HSE06 ΔSCF on r2SCAN+rVV10 geometries predicts that a C atom (in C7H9Ru; bonded to H, 2 C and Ru; one of 4 alike) of the adsorbed product of the step O-H* + Ru(EtCp)(dmpd) → O-Ru(EtCp)* + Hdmpd (dmpd = 2,4-dimethylpentadienyl) on OH-terminated α-cristobalite SiO₂(101) bearing 4.9 single Si–OH groups per square nanometer (adsorbate coverage of 0.61 per nm²) (remark: not checked against measurements; the product may have lower forms) has a core-level C 1s binding-energy shift (relative to C bonded to H, 2 C and Ru in gaseous Ru(EtCp)(dmpd), 1.42, 1.43 and 2.20 Å from its heavy neighbours) of 0.57 eV.